Simulation summary

| formula | space group | theory | result |
|---|---|---|---|
| RbRhIO6 | P312 | r²SCAN | other spins edge below the valence band top 0.22 eV; other spins edge above the conduction band bottom 1.76 eV |
| RhNi6Mo2 | C2/m, no. 12 | r²SCAN | interband ε2 (3 eV) 23; interband ε2 (5 eV) 6.4 |
| ZnTi3 | Pm-3m, no. 221 | r²SCAN | states at the Fermi level 0.91 per eV per atom |
| MnNb2Ta | I4/mmm, no. 139 | r²SCAN | nearest neighbours (Ta–Mn) 2.68 Å; nearest neighbours (Nb–Mn) 2.69 Å; nearest neighbours (Nb–Nb) 2.83 Å |
| Zr5Hf2Sc2 | C2/m, no. 12 | r²SCAN | interband ε2 (3 eV) 14; interband ε2 (5 eV) 6.7 |
| Sr6Fe5O15 | P1 | r2SCAN+U | energy above hull 94 meV/atom; density 5.01 g/cm³ |
| Zr4PdGe | P4/mcc | r²SCAN | mean Bader basin volume (Zr) 19.0 Å³; mean Bader basin volume (Pd) 22.6 Å³; mean Bader basin volume (Ge) 22.5 Å³ |
| PbZnCa | P6_3mc, no. 186 | r²SCAN | interband ε2 (3 eV) 15; interband ε2 (5 eV) 5.1 |
| Pt5Se4 | P21/c | r²SCAN | elastic constant (C11) 236 GPa; elastic constant (C12) 134 GPa; elastic constant (C13) 90.8 GPa; elastic constant (C22) 178 GPa; elastic constant (C23) 114 GPa; elastic constant (C33) 208 GPa |
| Bi2Ba6SbN | P2_1/c, no. 14 | r2SCAN+rVV10 shifted to the HSE06 gap | refractive index at long wavelengths 3.02; electronic permittivity 9.12; refractive index at 589 nm 3.73; birefringence at long wavelengths 0.112; birefringence at 589 nm 0.360; onset of direct absorption at 1 per μm 1.23 eV |
| TiCaSe3 | P6_3/mmc, no. 194 | r2SCAN+rVV10 | absorption of a small sphere in water (400 to 700 nm) 14 μm²/μm³; absorption of a small sphere in water (700 to 1350 nm) 6.8 μm²/μm³ |
| Nb4Mn6MgO18 | P3, no. 143 | r2SCAN+U | field gradient Vzz (Mg) 0.55 ×10²¹ V/m²; field gradient's asymmetry (Mg) 0.00; quadrupole coupling size (Mg) 2.64 MHz; highest NQR line (Mg) 0.792 MHz |